DFT results

PET-MAD-S 1.6 (machine-learned potential) gives HfTiZr2Ta4Ge4 (space group P4mm) (2 + 2 superlattice) a formation energy per atom of -0.63 eV atom⁻¹. DFT (r2SCAN) predicts that Pd2AgAl (space group P4/mmm) has a formation energy per atom of -0.63 eV atom⁻¹. DFT (LDA) gives Pb5SnSe6 (space group P4/mmm) a formation energy per atom of -0.50 eV atom⁻¹. LAK gives Y2AgMg (space group Fm-3m) (remark: doubtful: it includes the strain energy of another functional's geometry) a formation energy per atom of -0.13 eV atom⁻¹. r2SCAN+rVV10 predicts that CoNiIr4Si4 (space group P-3m1) (2 + 2 superlattice) has a formation energy per atom of -0.58 eV atom⁻¹. DFT-PBEsol predicts that BaSrMgZnN (space group Pmm2) (2 + 2 superlattice) has a formation energy per atom of -0.31 eV atom⁻¹. DFT-PBEsol predicts that CaCoAuSi2 (space group I-4m2) has a formation energy per atom of -0.51 eV atom⁻¹. MACE-MPA-0 (machine-learned potential) gives Rh4CuAl3 (space group Pmmm) a formation energy per atom of -0.85 eV atom⁻¹. hybrid DFT (HSE06) gives BaMgSbH (space group P4/nmm) a formation energy per atom of -0.84 eV atom⁻¹. PET-OMat-S (machine-learned potential) gives VFePt2 (space group P4/mmm) a formation energy per atom of -0.41 eV atom⁻¹. PET-OMat-S (machine-learned potential) predicts that Y2MnRh2 (space group Immm) has a formation energy per atom of -0.59 eV atom⁻¹. DFT-PBEsol predicts that Hf3Zr3MnInBi (space group P-6) (1 + 1 superlattice) has a formation energy per atom of -0.22 eV atom⁻¹. rev-vdW-DF2 predicts that WNbSe2S2 (space group P3m1) (4 + 4 superlattice) has a formation energy per atom of -0.88 eV atom⁻¹. OFR2 predicts that Fe2CoAl2Ga2 (space group Fmmm) (1 + 1 superlattice) (remark: doubtful: it includes the strain energy of another functional's geometry) has a formation energy per atom of -0.25 eV atom⁻¹. MACE-MPA-0 (machine-learned potential) predicts that NiPtAu2Ag4 (space group Pm) (1 + 1 superlattice) has a formation energy per atom of 0.06 eV atom⁻¹. SevenNet-0 (machine-learned potential) predicts that AuAlZn (space group P4/mmm) (4 + 4 superlattice) has a formation energy per atom of -0.31 eV atom⁻¹. hybrid DFT (HSE06) gives CuIrAl4 (space group P4/mmm) (1 + 1 superlattice) a formation energy per atom of -0.50 eV atom⁻¹. N12 gives Pd2NiPtSi2 (space group P2_1/m) (2 + 2 superlattice) a formation energy per atom of -0.79 eV atom⁻¹. DFT (r2SCAN) predicts that Fe6Al2N (space group P4/mmm) (remark: doubtful: it includes the strain energy of another functional's geometry) has a formation energy per atom of -0.08 eV atom⁻¹. optB88-vdW predicts that copper sesquioxide (space group Fdd2) (remark: doubtful: it includes the strain energy of another functional's geometry) has a formation energy per atom of -0.66 eV atom⁻¹. DFT (r2SCAN) predicts that TiNbCoNiCu2 (space group P3m1) (1 + 1 superlattice) has a formation energy per atom of -0.02 eV atom⁻¹. MACE-MPA-0 (machine-learned potential) predicts that In8BiSb (space group P-3m1) (1 + 1 superlattice) has a formation energy per atom of 0.03 eV atom⁻¹. SevenNet-0+D3(BJ) (machine-learned potential) gives CaMgSn2O6 (space group Amm2) (1 + 1 superlattice) a formation energy per atom of -2.25 eV atom⁻¹. PET-OMAD-S (machine-learned potential) gives Cu3Ru3Ir2 (space group P-3m1) (2 + 2 superlattice) a formation energy per atom of 0.11 eV atom⁻¹. MS2 gives La2Rh2Pd2BiSbAs2 (space group P4mm) (1 + 1 superlattice) (remark: doubtful: it includes the strain energy of another functional's geometry) a formation energy per atom of -0.98 eV atom⁻¹. hybrid DFT (HSE06) predicts that CoAgPtNiAl4 (space group Pmm2) (2 + 2 superlattice) (remark: doubtful: it includes the strain energy of another functional's geometry) has a formation energy per atom of -0.56 eV atom⁻¹. MACE-MPA-0+D3(BJ) (machine-learned potential) predicts that RbKH2S2O6 (space group P-1) (2 + 2 superlattice) has a formation energy per atom of -1.66 eV atom⁻¹. r2SCAN-L predicts that Nb3Co (space group Pm-3n) (remark: doubtful: it includes the strain energy of another functional's geometry) has a formation energy per atom of -0.03 eV atom⁻¹. PET-OMat-S (machine-learned potential) gives TiNbAl2 (space group P4/mmm) (1 + 1 superlattice) a formation energy per atom of -0.36 eV atom⁻¹. DFT-PBEsol predicts that TiNb (space group Pmmn) has a formation energy per atom of 0.04 eV atom⁻¹. rev-vdW-DF2 gives Zr2HfTiSi4 (space group Pm) (1 + 1 superlattice) (remark: doubtful: it includes the strain energy of another functional's geometry) a formation energy per atom of -0.85 eV atom⁻¹. BLYP predicts that WIr2Ga (space group P4/mmm) (remark: doubtful: it includes the strain energy of another functional's geometry) has a formation energy per atom of -0.24 eV atom⁻¹.